Simulation summary

compound; space group; system; method; remark; result
Hf2TiMoSi2; P21/m; -; MACE-MPA-0 (machine-learned potential); -; minimum optical phonon frequency ω_min at the Γ point (imaginary modes negative) 85.11 cm-1
K2CdSe2O6; R-3m; (0001) plane strained biaxially by -0.5%; DFT-PBE; -; "minimum optical phonon frequency ω_min at the Γ point (imaginary modes negative) -50.45 cm-1; one-third of the trace of the high-frequency dielectric tensor 3.154; static refractive index n(0) averaged over directions 1.776; signed birefringence (nε − nω) -0.213"
MoSSe; P-6m2; -1.6% uniaxial strain along [1-100]; PBE+D3(BJ); -; minimum optical phonon frequency ω_min at the Γ point (imaginary modes negative) 33.04 cm-1
wurtzite InAs; P63mc; -; DFT-PBEsol; -; minimum optical phonon frequency ω_min at the Γ point (imaginary modes negative) 37.11 cm-1
ordered In0.5Ga0.5N; R3m; -; DFT-PBEsol; -; minimum optical phonon frequency ω_min at the Γ point (imaginary modes negative) 102.8 cm-1
Cd3SSeTe; P3m1; -; MACE-MPA-0 (machine-learned potential); -; minimum optical phonon frequency ω_min at the Γ point (imaginary modes negative) 29.87 cm-1
MoFeCuIn; P4mm; -; PET-OMat-S (machine-learned potential); -; minimum optical phonon frequency ω_min at the Γ point (imaginary modes negative) 125.0 cm-1
L12 Mg3In; -; -; PET-MAD-S 1.6 (machine-learned potential); -; minimum optical phonon frequency ω_min at the Γ point (imaginary modes negative) 131.1 cm-1
Pb3Cd3Sb2WO14; P321; -; CHGNet 0.3.0 (machine-learned potential); -; minimum optical phonon frequency ω_min at the Γ point (imaginary modes negative) -50.96 cm-1
ZrSi4CGe4; Imm2; -; MACE-MPA-0 (machine-learned potential); -; minimum optical phonon frequency ω_min at the Γ point (imaginary modes negative) 32.98 cm-1
ordered In0.75Al0.25P; P-43m; -; r2SCAN+D3(BJ)-ATM; -; minimum optical phonon frequency ω_min at the Γ point (imaginary modes negative) 69.11 cm-1
PtCu4Al2; R3m; -; EAM (force field); -; minimum optical phonon frequency ω_min at the Γ point (imaginary modes negative) 37.51 cm-1
NaSnN; P63mc; -; DFT-PBEsol; -; "minimum optical phonon frequency ω_min at the Γ point (imaginary modes negative) 36.55 cm-1; one-third of the trace of the high-frequency dielectric tensor 8.392; static refractive index n(0) averaged over directions 2.897"
Bi2Te3; R-3m; +2.4% biaxial strain in the (0001) plane; GFN1-xTB (tight binding); -; minimum optical phonon frequency ω_min at the Γ point (imaginary modes negative) 40.88 cm-1
wurtzite SiGe; P63mc; -1.6% biaxial strain in the (0001) plane; PET-OMat-S (machine-learned potential); -; minimum optical phonon frequency ω_min at the Γ point (imaginary modes negative) 72.37 cm-1
AgMoO3; Pm-3m; -; DFT-PBEsol; -; minimum optical phonon frequency ω_min at the Γ point (imaginary modes negative) 91.13 cm-1
ordered Sn0.75Si1.25GeC; Pm; -; PET-OMat-S (machine-learned potential); -; minimum optical phonon frequency ω_min at the Γ point (imaginary modes negative) -34.09 cm-1
HgZnTe2; P-4m2; -; DFT-PBEsol; -; minimum optical phonon frequency ω_min at the Γ point (imaginary modes negative) 32.71 cm-1
ordered GeS0.5Se0.25Te0.25; I-4m2; -; MACE-MPA-0 (machine-learned potential); -; minimum optical phonon frequency ω_min at the Γ point (imaginary modes negative) -112.5 cm-1
VPt3; Pm-3m; -; DFT-PBE; -; minimum optical phonon frequency ω_min at the Γ point (imaginary modes negative) 110.3 cm-1
Cu2CeYSe4; C2/m; -; MACE-MPA-0 (machine-learned potential); -; minimum optical phonon frequency ω_min at the Γ point (imaginary modes negative) 65.65 cm-1
In2NAs; R3m; -3% biaxial strain in the (0001) plane; PET-OMat-S (machine-learned potential); -; minimum optical phonon frequency ω_min at the Γ point (imaginary modes negative) 52.24 cm-1
Sr2MgPb2O7; P-421m; -; SevenNet-0 (machine-learned potential); -; minimum optical phonon frequency ω_min at the Γ point (imaginary modes negative) -73.32 cm-1
TiNbRu2; P4/mmm; -; PET-MAD-S 1.6 (machine-learned potential); -; minimum optical phonon frequency ω_min at the Γ point (imaginary modes negative) 123.6 cm-1
ordered Mg0.5Cd0.5Se; R3m; (10-10) plane strained biaxially by +0.5%; DFT-PBE; -; minimum optical phonon frequency ω_min at the Γ point (imaginary modes negative) 44.80 cm-1
SnZrS4; P-3m1; -; PET-OMAD-S+D3(BJ) (machine-learned potential); -; minimum optical phonon frequency ω_min at the Γ point (imaginary modes negative) 38.88 cm-1
Li2ClF; P4/mmm; +1.5% uniaxial strain along [100]; PBE+D3(BJ); doubtful; minimum optical phonon frequency ω_min at the Γ point (imaginary modes negative) -222.6 cm-1
TaNb2C3; Cmmm; -; MACE-MPA-0 (machine-learned potential); -; minimum optical phonon frequency ω_min at the Γ point (imaginary modes negative) 113.9 cm-1
ordered Cd0.5Zn0.5S0.5Se0.5; P3m1; same cell size and shape as HgZnSSe; PET-OMAD-S (machine-learned potential); -; minimum optical phonon frequency ω_min at the Γ point (imaginary modes negative) 28.63 cm-1
nitratine (sodium nitrate); -; under an applied pressure of 4 GPa; DFT (LDA); -; minimum optical phonon frequency ω_min at the Γ point (imaginary modes negative) -41.53 cm-1
ordered Zn0.5Cd0.5Te; P-4m2; +3.6% equibiaxial strain in (001), other strain components zero; DFT (LDA); -; minimum optical phonon frequency ω_min at the Γ point (imaginary modes negative) 50.62 cm-1
NaFeNb2O6; P4/mmm; -; MACE-MPA-0 (machine-learned potential); -; minimum optical phonon frequency ω_min at the Γ point (imaginary modes negative) -168.6 cm-1